Calculated properties

[DFT-PBEsol] (11-20)-oriented CsRb4I5 surface (space group R-3m, No. 166), 10.4 Å film: surface energy σ = 0.17 J/m2
[r2SCAN+D3(BJ)-ATM] SrMo15 (space group R-3m), close pair: N(E) within ~0.4 eV of EF = 0.594 states/eV per atom
[MACE-MPA-0 (machine-learned potential)] (100)-oriented Zr2PtGa2 surface (space group P4/mbm, No. 127), 16.2 Å film: surface energy σ = 1.64 J/m2
[DFT-PBEsol] Fe6Co2PdNi3 (space group P2/m) (remark: doubtful): N(E) within ~0.4 eV of EF = 1.048 states/eV per atom, spin polarisation of the electronic states near the Fermi level = -28.42 %